diamond-cubic Ge (Fd-3m), vacancy of Ge, at the measured lattice, charge -2, spin 1, about C3v symmetry, nucleus: Ge with 4 Ge at 2.46 to 2.52 Å, 4.44 Å from the atom with the most spin, mean of 3 alike by PBEsol on HSE06 geometries (remark: the ground state is unsure; probably depends on the cell's size; sensitive to the k-mesh; the isotropic part lacks core polarization) -> ⁷³Ge Fermi contact hyperfine interaction -2.88 MHz, ⁷³Ge dipolar hyperfine constant T (A∥ = a<sub>iso</sub> + 2T) -0.45 MHz
diamond cubic Si (Fd-3m), Ge on Si's site next to Zn on Si's site, charge +1, spin 3/2, about C3v symmetry, nucleus: Ge with 3 Si at 2.39 Å and 1 Zn at 2.49 Å, part of the defect, 2.49 Å from the atom with the most spin by DFT-HSE06 (remark: the ground state is unsure; probably depends on the cell's size; sensitive to the k-mesh; the isotropic part lacks core polarization) -> ⁷³Ge Fermi contact hyperfine interaction -6.86 MHz, ⁷³Ge dipolar hyperfine constant T (A∥ = a<sub>iso</sub> + 2T) -4.82 MHz
zinc-blende Si<sub>0.5</sub>Ge<sub>0.5</sub> (F-43m), Ge vacancy (VGe), an ordered alloy, charge -3, spin 1/2, about C2v symmetry, nucleus: Ge with 4 Si at 2.41 to 2.56 Å, 2.56 Å from the atom with the most spin, mean of 2 alike by PBEsol on HSE06 geometries (remark: a lower, rearranged state exists; the state is in doubt; the isotropic part lacks core polarization) -> ⁷³Ge Fermi contact hyperfine interaction -43.7 MHz, ⁷³Ge dipolar hyperfine constant T (A∥ = a<sub>iso</sub> + 2T) -2.75 MHz
rutile GeO<sub>2</sub> (P4<sub>2</sub>/mnm), vacancy–H defect pair (V<sub>Ge</sub>–H<sub>i</sub>), charge -2, spin 1/2, about Cs symmetry, nucleus: Ge with 6 O at 1.77 to 1.96 Å, 4.34 Å from the atom with the most spin by PBEsol on HSE06 geometries (remark: the isotropic part lacks core polarization) -> ⁷³Ge Fermi contact hyperfine interaction 1.82 MHz, ⁷³Ge dipolar hyperfine constant T (A∥ = a<sub>iso</sub> + 2T) 0.01 MHz